DFT results

| compound | symmetry | system | method | remark | formation energy [eV/atom] |
|---|---|---|---|---|---|
| HfGe | Pnma, no. 62 | - | DFT (PBEsol) | - | -0.7 |
| Ru5Co3 | Im-3m | - | DFT (PBEsol) | doubtful | 0.5 |
| In3Ga4NAs6 | Cm, no. 8 | - | SevenNet-l3i5+D3(BJ) (machine-learned potential) | - | -0.2 |
| Nb5Te2 | I4/mmm, no. 139 | - | rev-vdW-DF2 | - | -0.2 |
| Zr6SiAs2 | P-62m, no. 189 | - | PET-OMAD-S (machine-learned potential) | - | -0.9 |
| LiCd2GaSe3S | Cm | Cm order with 50% unlike pairs | PET-OMat-S+D3(BJ) (machine-learned potential) | - | -0.7 |
| ordered Ga0.625Al0.375As | R3m, no. 160 | 12% unlike-species pairs, R3m ordering | SevenNet-l3i5 (machine-learned potential) | - | -0.4 |
| ordered AuCd0.5Zn0.5 | P4/mmm, no. 123 | - | r2SCAN meta-GGA | - | -0.2 |
| orthorhombic Ca2Sn | - | - | r2SCAN meta-GGA | - | -0.8 |
| Li2InScSSe3 | P1, no. 1 | - | HSE06 hybrid DFT | - | -1.3 |
| MoPd | R-3m, no. 166 | - | RPA@r2SCAN | - | 0.1 |
| Hg4S2SeTe | P3m1, no. 156 | - | DFT-LDA | doubtful: it includes the strain energy of another functional's geometry | -0.2 |
| Pt5AgP | P4/mmm, no. 123 | - | DFT (PBEsol) | - | -0.2 |
| ScTiNb2Si2 | Ima2, no. 46 | - | HSE06 hybrid DFT | - | -0.7 |
| PbSi4C4Sn | Cm, no. 8 | - | r2SCAN meta-GGA | doubtful: it includes the strain energy of another functional's geometry | 0.5 |
| InGa2NAs2 | Imm2, no. 44 | - | r2SCAN meta-GGA | - | -0.2 |